Formula; Case; Functional; Remark; E(neutral) − E(anion) with both at the neutral equilibrium geometry [eV]
gaseous TiF3(NH3); name: amminetrifluorotitanium; B2GP-PLYP-D3(BJ)//ωB97X-D3(BJ); "not checked against measurements; this method's vertical and adiabatic electronic energies are in an impossible order, so at least one is poor"; 0.10